Simulation summary

We ran r2SCAN+rVV10 with HSE06 band edges on the Ni_i defect in ZnTe (space group F-43m) (in the growth that favours it most, with chemical potentials relative to the elements of 0 eV for Ni) (remark: a lower state may be missing; not checked against measurements) and found that its charge-state +2 formation energy (EF at the VB maximum) is 1.11 eV, its charge-state +1 formation energy (EF at the VB maximum) is 1.06 eV, its charge-state 0 formation energy (EF at the VB maximum) is 1.77 eV, its charge-state -1 formation energy (EF at the VB maximum) is 4.10 eV, its charge-state -2 formation energy (EF at the VB maximum) is 6.49 eV and its ΔHf (EF = E_VBM + Eg/2) is 1.77 eV.

We ran DD-PBE0 on HSE06 geometries on the C_i defect in monoclinic ZrO2 (space group P21/c) (charge -1, spin 1/2, about C1 symmetry, nucleus: Zr with 7 O at 2.13 to 2.33 Å and 1 C at 2.19 Å, 2.19 Å from the atom with the most spin) (remark: this charge is never the stable one) and found that its ⁹¹Zr quadrupole coupling constant CQ is -20.9 MHz and its Voronoi atomic spin population ρ is 0.027 electrons.

We ran BEEF-vdW + harmonic transition-state theory on rescaled rev-vdW-DF2 geometries and vibrations on inward diffusion of P at the Ni-terminated δ-Ni2Si(100) surface (axes b < a < c, 1.9 P atoms/nm², from its most stable site on the surface to that up to 2.15 Å deep) (remark: not checked against measurements; the saddle leads to a state with a displaced host atom) and found that its log₁₀ rate constant (s⁻¹) at 200 °C is -3.9, its log₁₀ rate constant (s⁻¹) at 300 °C is -1.0 and its log₁₀ rate constant (s⁻¹) at 400 °C is 1.0.

We ran r2SCAN+rVV10 on isolated Na atom on suspended pristine single-layer h-BN (where it lands) and found that its QB(Na) is 0.10 e, its Hirshfeld moment on Na is 0.83 μ_B, its N↑ − N↓ is 1 μ_B, its minimum Na–N distance is 3.79 angstrom and its minimum Na–B distance is 3.84 angstrom.

We ran r2SCAN+rVV10 on the reaction Al* + F* + SiH4(g) → AlH* + SiH3F(g) at the added Al atom (originally bonded to 5 F) on alpha-AlF3 (01-12) slab with one surplus AlF3 formula unit on the surface (1.92 nm² cell) (remark: not checked against measurements) and found that its ΔE_uptake of the ligand is 0.60 eV.

We ran PBEsol ΔSCF on r2SCAN+rVV10 geometries on an O atom (bonded to H and C) of intact adsorbed HCOOH on bare Co(0001) (coverage 1.19 per nm²) (remark: not checked against measurements) and found that its O 1s BE shift (adsorbate-free surface WF added, ref. O bound to H and C in HCOOH gas) is -2.37 eV.

We ran rev-vdW-DF2 on r2SCAN+rVV10 geometries on the reaction B-C + H2O → B-OH + H-C of one molecule with one B-C bond in amorphous SiBCN with 8% H (modelled as Si28B24N54C8H10) (at one 1.55 Å bond picked as typical, with the attacked B bonded to 2 N and 1 C, and the leaving C to 2 B and 2 Si at angles of 99°, 111° and 118° to the bond) (remark: the same calculation in r2SCAN+rVV10 missed its lab check on reaction energies; the glass is a bond-switching model; this glass's gap and easiest reactions may be those of defects) and found that its E(product) − E(empty glass) − E(free molecule) is -0.13 eV.

When the formation of the Ru(OH)2⁺/OH⁻ ion pair in electron collisions with free Ru(OH)3 molecules is calculated with B2GP-PLYP-D3(BJ)//ωB97X-D3(BJ) (remark: not checked against measurements; a ground state's spin is unsure), the thermodynamic threshold (T = 0 K) is 9.93 eV.

When the gas-phase dissociation MoCp → Mo + Cp is calculated with r2SCAN-D4//ωB97X-D3(BJ) (remark: not checked against measurements), the bond cleavage energy at 0 K is 2.09 eV.

When the reaction Al(CO)* + 3 F* → Al vacancy + AlF3(CO)(g) at a top Al atom (originally bonded to 2 O and 2 F) on amorphous Al2O3 film surface carrying 7.2 fluorine atoms per nm² (1.11 nm² cell) is calculated with HSE06-D3(BJ)//r2SCAN+rVV10 (remark: not checked against measurements; a state may be metastable; one patch of a glass that a learned potential made; the surface is metastable, as it has a lower form), the desorption energy of the etching product is 2.74 eV.

We ran HSE on HfSb (space group Cmcm) (r2SCAN structure, axes a < b < c) and found that its mean Fermi velocity vF is 3.52 ×10⁵ m/s.

We ran rev-vdW-DF2 on the band of the Si-H stretch of SiH bonded to three Si (2 modes per cell) at the reacting site before the step PH3(g) → PH2* + H* (at two bonded surface atoms (bare Si and bare Si)) on otherwise H-covered Si(110) (1.3 nm² cell) and found that its harmonic band position averaged over modes with intensities as weights is 2066 1/cm.